DFT results

hybrid DFT (HSE06) run on rhombohedral YOF (R-3m), interstitial Ru (remark: a lower state may be missing; this method missed its lab check) finished: lowest stable charge state = -2 e
hybrid DFT (HSE06) run on 2H-tungsten diselenide, interstitial Cr (Crᵢ) (remark: a lower state may be missing; a further charge may be stable; this method missed its lab check) finished: lowest stable charge state = 0.00 e
r2SCAN with HSE06 band edges run on zinc-blende silicon carbide, Al replacing C (Al_C) (remark: a further charge may be stable; this method missed its lab check) finished: lowest stable charge state = -1 e
r2SCAN with HSE06 band edges run on tetragonal zirconia, Hf replacing Zr (Hf_Zr) finished: lowest stable charge state = 0.00 e